crystal  space group  functional  mean bond length at the Rh site for 12-fold coordination [Å]  mean bond length at the Ir site for 12-fold coordination [Å]
IrRhPt10  C2/m  DFT-r2SCAN  2.764  2.760